Computed values

[r2SCAN-L] MoAs2 in Cmc21, No. 36, -2% biaxial strain parallel to (001): DOS within ~0.2 eV of EF = 0.190 states/eV per atom, E(ε) − E(0) = 12.86 meV atom⁻¹, mean in-plane normal stress in the tension-positive convention = -6.009 GPa
[HSE] Ru2CoNiAl4 in P4mm: DOS within ~0.2 eV of EF = 0.267 states/eV per atom